Bi2O3 (space group P31c), -2.4% biaxial strain in the (0001) plane
functional: MS1
calculated minimum vertical band gap: 1.583 eV
lab value: unstrained Bi2O3 (β, tetragonal, P-421c): band gap = 2.58 eV